Calculated properties

* ZrNb$_{2}$VN$_{4}$ (space group Imm2): MACE-MPA-0 (machine-learned potential) frequency of the lowest Γ-point optical mode (negative values denote imaginary frequencies) 97.87 cm-1
* IrRh(110) surface (space group Pmmn), film 4.4 angstroms in thickness: HSE06 electron work function 5.41 eV
* Zr$_{2}$CoGe$_{2}$ (space group C2/m): HSE06 calculated E$_{gap}$ 0.00 eV
* Ru$_{7}$IrSi$_{8}$ (space group Fmmm), neutral ruthenium monovacancy (site 2 of 3), 32-site supercell: r2SCAN (remark: doubtful) density of states N(E) averaged over approximately E$_{F}$ ± 0.4 eV 0.169 states/eV per atom
* Pb$_{2}$SeO$_{4}$F$_{2}$(110) surface (space group C2/c), film 8.7 angstroms in thickness: HISS E$_{vac}$ − E$_{CBM}$ 1.64 eV
* Ba$_{2}$PN$_{3}$ (space group P$\bar{1}$): MACE-MPA-0+D3(BJ) (machine-learned potential) (remark: without LO-TO splitting) maximum zone-center phonon frequency (no LO-TO splitting) 885 cm-1
* Ti$_{4}$CN$_{3}$ (space group P2/c): r2SCAN+D3(BJ) (remark: doubtful: it includes the strain energy of another functional's geometry) heat of formation -1.82 eV/atom
* SrCu4Sn (space group F-43m), Fe substituting for Cu, 1 in 16: r2SCAN a 7.379 Å, average distance from the impurity site to the 6 nearest atoms 2.598 Å, change in cell volume per atom 0.612 %
* SrAl$_{2}$As$_{2}$ (space group R$\bar{3}$m), germanium at the aluminum position, 1 out of 14: r2SCAN net spin magnetic moment per cell 1 μ_B, largest local magnetic moment (spin contribution) 0.135 μ_B
* La$_{4}$GeAsS$_{2}$ (space group P2/m), neutral sulfur monovacancy (site 2 of 2), 32-atom cell, μ$_{i}$ = μ$_{i}$(pure element): MACE-MPA-0 (machine-learned potential) formation energy E$_{f}$ 4.54 eV
* KAuC$_{2}$(110) surface (space group P4/mmm), film 6.0 angstroms in thickness: TPSS calculated E$_{gap}$ 2.52 eV
* Ti (space group P6/mmm), Sc substituting for Ti (14-fold site), 1 in 36: rev-vdW-DF2 density of states N(E) averaged over approximately E$_{F}$ ± 0.4 eV 1.158 states/eV per atom
* InGa2AlP4 (space group Amm2), neutral P-on-Ga antisite (site 1 of 2), 32-atom cell: HSE06 calculated widest gap in the density of states around E$_{F}$ 0.541 eV, calculated highest occupied to lowest unoccupied eigenvalue gap 0.000 eV, net spin magnetic moment per cell 0.000 μ_B, largest local magnetic moment (spin contribution) 0.000 μ_B
* rutile-type RuO$_{2}$, zirconium at the ruthenium position, 1 out of 8: r2SCAN density of states N(E) averaged over approximately E$_{F}$ ± 0.4 eV 0.590 states/eV per atom
* La$_{2}$AlSi (space group Amm2): HSE06 (remark: doubtful: it includes the strain energy of another functional's geometry) heat of formation -0.69 eV/atom
* La$_{2}$Ni$_{2}$GeSi(11$\bar{2}$0) surface (space group P$\bar{6}$m2), film 6.1 angstroms in thickness: HSE06 electron work function 3.31 eV
* BaPd$_{2}$Ga(10$\bar{1}$0) surface (space group P6$_{3}$/mmc), film 7.6 angstroms in thickness: r2SCAN electron work function 3.04 eV
* MoCu$_{4}$Ni$_{3}$ (space group Pmm2): r2SCAN density of states N(E) averaged over approximately E$_{F}$ ± 0.4 eV 0.845 states/eV per atom, G$_{H}$ 61.84 GPa, E$_{Hill}$ 167.6 GPa, Poisson's ratio ν$_{H}$ in the Hill approximation 0.355, polycrystalline P-wave velocity 5.423 km s⁻¹, transverse sound velocity v$_{t}$ of the polycrystalline aggregate 2.572 km s⁻¹
* Y2O2Te (space group I4/mmm), neutral H interstitial, 25-atom cell: r2SCAN maximum change in position of a host atom 0.211 Å
* SrMg$_{2}$O$_{3}$(100) surface (space group Immm), film 8.3 angstroms in thickness: r2SCAN surface energy σ 1.56 J/m^2
* BaLa$_{2}$Se$_{3}$(10$\bar{1}$0) surface (space group P$\bar{3}$m1), film 15.0 angstroms in thickness: HSE06 electron work function 3.35 eV
* ZrAgZn2 (space group Fm-3m), Mg substituting for Zn, 1 in 16: BLYP density of states N(E) averaged over approximately E$_{F}$ ± 0.4 eV 0.441 states/eV per atom
* Sc$_{3}$Pt$_{2}$Ga$_{3}$, film, in (10$\bar{1}$0) orientation,, about 12 Å thick, orientation given in the ordered crystal's axes, with iridium in place of the outermost platinum: PBEsol electron work function 3.53 eV
* Y4ScAg5 (space group P4/mmm), (110) surface, 7.4 Å film: HSE03 density of states N(E) averaged over approximately E$_{F}$ ± 0.2 eV 0.790 states/eV per atom